First-principles data

clean (110) surface of tungsten, tetrakis(dimethylamido)hafnium adsorbed on a full inhibitor layer of benzoic acid (bound by PhCOOH → C7H5O2* + ½ H2; 2.0 per nm²), cell footprint 1.48 nm² by transition-state theory on r²SCAN+rVV10 (remark: not checked against measurements; with estimated vibrations) → Arrhenius desorption activation energy of the intact molecule at 250 °C 0.79 eV, base-10 logarithm of the Arrhenius A factor for non-dissociative desorption in s⁻¹ at 250 °C 19.1, log10 of the rate coefficient for molecular desorption in s⁻¹ at 150 °C 9.6, log10 of the rate coefficient for molecular desorption in s⁻¹ at 250 °C 11.5, log10 of the rate coefficient for molecular desorption in s⁻¹ at 350 °C 12.7
a-HfO2 (6.7 OH/nm²), reaction O-H* + Hf(NMe2)4 → O-Hf(NMe2)3* + HNMe2 (Hf(NMe2)4 = tetrakis(dimethylamido)hafnium) at a full inhibitor layer of bis(dimethylamino)dimethylsilane (bound by SiMe2(NMe2)2 + H* → SiC4H12N* + C2H7N; 1.7 per nm²), cell footprint 1.19 nm², gas pressure set to 10 Pa by transition-state theory on r²SCAN+rVV10 (remark: not checked against measurements; from a constrained structure, not a true saddle; includes a rearrangement of the surface; one patch of a glass that a learned potential made; the top may be a constrained point on the way into the layer; with estimated vibrations) → log10 of the net rate per site in s⁻¹ at 150 °C, ignoring competing reactions -8.4, log10 of the net rate per site in s⁻¹ at 250 °C, ignoring competing reactions -8.1, log10 of the net rate per site in s⁻¹ at 350 °C, ignoring competing reactions -7.9
amorphous Si3N4 surface with 4.3 NH2 nm⁻² and 4.3 NH nm⁻², reaction N-H* + MoCp2H2 → N-MoH(C5H5)2* + H2 (MoCp2H2 = bis(cyclopentadienyl)dihydridomolybdenum) at a full inhibitor layer of acetic acid (bound by AcOH + NH2* → C2H3O2* + NH3; 4.3 per nm²), less one molecule per cell,, cell footprint 1.16 nm², gas pressure set to 10 Pa by transition-state theory on r²SCAN+rVV10 (remark: not checked against measurements; a structure isn't fully relaxed; from a constrained structure, not a true saddle; its edge-sharing tetrahedra may be unusually reactive; one patch of a glass that a learned potential made; the slab has a lower form; with estimated vibrations) → log10 of the frequency factor for reaction of the adsorbed molecule in s⁻¹ at 250 °C 11.5, log10(k/s⁻¹) from the adsorbed state at 250 °C -19.7
bare TiN(100), reaction [C6H6N]* + InMe3 → Me* + [C6H6N]InMe2 (InMe3 = trimethylindium) at a full inhibitor layer of aniline (bound by aniline → C6H6N* + ½ H2; 4.5 per nm²), 1.78 nm² cell by optB88-vdW//r²SCAN+rVV10 (remark: not checked against measurements) → reaction energy between isolated reactants and isolated products 1.97 eV
non-crystalline SiO2 with an areal fluorine density of 4.1 atoms nm⁻², (1-ethyl-1,4-cyclohexadiene)(ethylbenzene)ruthenium adsorbed, cell footprint 1.45 nm² by rev-vdW-DF2//r²SCAN+rVV10 (remark: not checked against measurements; crowded by its periodic images; one patch of a glass that a learned potential made; the slab has a lower form) → non-dissociative adsorption energy (negative if bound) -0.73 eV
clean (0001) surface of ruthenium, reaction Hf(MeCp)2Me2 → C14H19Hf* + H* (by C-H scission; Hf(MeCp)2Me2 = dimethylbis(methylcyclopentadienyl)hafnium) at a full inhibitor layer of butanethiol (bound by BuSH → C4H9S* + ½ H2; 5.7 per nm²), cell footprint 1.57 nm² by optB88-vdW//r²SCAN+rVV10 (remark: not checked against measurements; from a constrained structure, not a true saddle) → energy of the transition state with respect to the separated reactants 5.33 eV, ΔE‡ (from the adsorbed state) 6.13 eV, TS energy on the inhibited surface relative to that on the uninhibited surface, each at its best site 7.00 eV
bare Cu(111), reaction [C4H9S]* + Ru(chd)(CO)3 → [C4H9S]Ru(chd)(CO)2* + CO (Ru(chd)(CO)3 = tricarbonyl(1,3-cyclohexadiene)ruthenium) at a full inhibitor layer of butanethiol (bound by BuSH → C4H9S* + ½ H2; 6.1 per nm²), 1.48 nm² cell by r²SCAN+rVV10 (remark: not checked against measurements; from a constrained structure, not a true saddle) → energy of the transition state with respect to the separated reactants 7.06 eV, ΔE‡ (from the adsorbed state) 7.43 eV
amorphous MoO3 with 4.1 OH/nm² (model of the native oxide on Mo), reaction O-H* + MoCl5 → O-MoCl4* + HCl at a full inhibitor layer of acetic acid (bound by AcOH + OH* → C2H3O2* + H2O; 4.1 per nm²), less one molecule per cell,, cell footprint 1.46 nm², gas pressure set to 10 Pa by transition-state theory on optB88-vdW//r²SCAN+rVV10 (remark: not checked against measurements; a structure isn't fully relaxed; from a constrained structure, not a true saddle; one patch of a glass that a learned potential made; the products lie above the transition state; the reference layer relaxed to a lower form; with estimated vibrations) → log10 of the reaction probability at 400 °C -0.7
model of the native oxide film on cobalt, wurtzite CoO(0001) with bridging OH at a surface density of 5.7 nm⁻², reaction MoO2Cl2 → MoO2Cl* + Cl* at a full inhibitor layer of aniline (bound by aniline + OH* → C6H6N* + H2O; 3.6 per nm²), cell footprint 1.40 nm², gas pressure set to 10 Pa by transition-state theory on r²SCAN+rVV10 (remark: not checked against measurements; a higher saddle may lie on the way; from a constrained structure, not a true saddle; the product can fall back, so it assumes a further step that takes 1 s; with estimated vibrations) → log10 of the net rate per site in s⁻¹ at 250 °C, ignoring competing reactions -0.8, log10 of the net rate per site in s⁻¹ at 400 °C, ignoring competing reactions -0.5, log10 of the net rate per site in s⁻¹ at 550 °C, ignoring competing reactions -2.1
amorphous Ta2O5 with 4.7 OH per nm², carrying the product of Ru(PhEt)(Et-chd) → RuC8H12* + C8H10* (and then C8H10 leaves to the gas), H2 adsorbed, cell footprint 1.27 nm² by optB88-vdW//r²SCAN+rVV10 (remark: not checked against measurements; includes a rearrangement of the surface; one patch of a glass that a learned potential made; the precursor's own reaction is doubtful; the slab has a lower form) → non-dissociative adsorption energy (negative if bound) -0.17 eV
disordered RuO2 on Ru(0001) with an OH density of 3.8 nm⁻² (ruthenium native-oxide model), reaction RuCpEt(CO)2 → RuC7H5O2* + C2H5* (RuCpEt(CO)2 = dicarbonyl(cyclopentadienyl)(ethyl)ruthenium), cell footprint 1.57 nm² by optB88-vdW//r²SCAN+rVV10 (remark: not checked against measurements; its electronic state is in doubt; one patch of a glass that a learned potential made) → reaction energy from the separated reactants to the adsorbed products, with the surface annealed -1.87 eV
bare cubic TaN(100), distorted, reaction HfCpCl3 → C5H4Cl3Hf* + H* (by C-H scission, on the surface's metal atoms; HfCpCl3 = trichloro(cyclopentadienyl)hafnium), 1.54 nm² cell, gas at 10 Pa by transition-state theory on r²SCAN+rVV10 (remark: this method missed its lab check on sticking probabilities; a structure isn't fully relaxed; the ideal slab's distortion is peculiar to this cell; with estimated vibrations) → log10 of the reverse rate constant in s⁻¹ at 250 °C -3.2, log10 of the reaction probability at 250 °C 0.0
Mo(110) with a (2×1) array of threefold-coordinated O adatoms at a coverage of 0.5 ML, reaction MoCl5 → MoCl4* + Cl* at a full inhibitor layer of butanethiol (bound by BuSH → C4H9S* + ½ H2; 5.0 per nm²), cell footprint 1.82 nm² by r²SCAN+rVV10 (remark: not checked against measurements; from a constrained structure, not a true saddle) → energy of the transition state with respect to the separated reactants 0.88 eV
clean (0001) surface of cobalt, reaction CoCp(CO)2 → Co(C5H5)(CO)* + CO* (CoCp(CO)2 = dicarbonyl(cyclopentadienyl)cobalt) at a full inhibitor layer of (dimethylamino)trimethylsilane (bound by SiMe3(NMe2) → SiC5H14N* + ½ H2; 2.0 per nm²), cell footprint 1.47 nm² by optB88-vdW//r²SCAN+rVV10 (remark: not checked against measurements; from a constrained structure, not a true saddle) → energy of the transition state with respect to the separated reactants -1.35 eV, ΔE‡ (from the adsorbed state) 0.28 eV, TS energy on the inhibited surface relative to that on the uninhibited surface, each at its best site 0.99 eV
clean (111) surface of platinum, tricarbonyl(trimethylenemethane)ruthenium adsorbed on a full inhibitor layer of 3-hexyne (bound by hexyne → C6H9* + ½ H2; 3.0 per nm²), less one molecule per cell,, cell footprint 1.67 nm² by r²SCAN+rVV10 (remark: not checked against measurements; it binds more strongly between the inhibitors) → non-dissociative adsorption energy (negative if bound) -0.68 eV
NH2/H-terminated Si(100)-(2×1) (one of each per dimer, all NH2 on the same side of the dimer row), reaction N-H* + Hf(NEtMe)4 → N-Hf(NEtMe)3* + HNEtMe (Hf(NEtMe)4 = tetrakis(ethylmethylamido)hafnium), cell footprint 1.18 nm², gas pressure set to 10 Pa by transition-state theory on optB88-vdW//r²SCAN+rVV10 (remark: r2SCAN+rVV10 missed its lab check on sticking probabilities; crowded by its periodic images) → log10 of the net rate per site in s⁻¹ at 150 °C, ignoring competing reactions 4.1, log10 of the net rate per site in s⁻¹ at 250 °C, ignoring competing reactions 3.3, log10 of the net rate per site in s⁻¹ at 350 °C, ignoring competing reactions 2.0, log10 of the net rate per site in s⁻¹ at 450 °C, ignoring competing reactions 1.0
non-crystalline Al2O3 with an areal fluorine density of 7.2 atoms nm⁻², reaction [C6H6N]H* + Ru(EtCp)2 → [C6H6N]Ru(EtCp)* + EtCpH (Ru(EtCp)2 = bis(ethylcyclopentadienyl)ruthenium) at a full inhibitor layer of aniline (bound by aniline → aniline*; 0.9 per nm²), cell footprint 1.11 nm² by rev-vdW-DF2//r²SCAN+rVV10 (remark: not checked against measurements; an unconfirmed saddle; one patch of a glass that a learned potential made; the slab has a lower form) → energy of the transition state with respect to the separated reactants 1.11 eV, ΔE‡ (from the adsorbed state) 1.89 eV
hydroxylated h-La2O3(0001) with 10.0 OH nm⁻², reaction [C4H9S]* + Ru(tmm)(CO)3 → [C4H9S]Ru(tmm)(CO)2* + CO (Ru(tmm)(CO)3 = tricarbonyl(trimethylenemethane)ruthenium) at a full inhibitor layer of butanethiol (bound by BuSH + OH* → C4H9S* + H2O; 5.8 per nm²), less one molecule per cell,, cell footprint 1.20 nm² by rev-vdW-DF2//r²SCAN+rVV10 (remark: not checked against measurements; a higher saddle may lie on the way; a spectator ligand has slipped on or left its metal; an unconfirmed saddle; other bonds change too; the slab has a lower form; the surface has many forms, and lower ones may exist) → energy of the transition state with respect to the separated reactants 2.92 eV, ΔE‡ (from the adsorbed state) 3.50 eV